formula, case, method, remark, ¹⁸⁹Os hyperfine anisotropy (A_∥ − A_iso)/2 [MHz]
zinc-blende GaP, "Os-on-Ga substitution (Os(Ga)), charge 0, spin 1/2, about C3v symmetry, nucleus: Os with 4 P at 2.27 to 2.30 Å, part of the defect and with the most spin", PBEsol on HSE06 geometries, "transition-metal guests' couplings missed their lab check; the orbital term is left out, and may be large; the isotropic part lacks core polarization", 78.8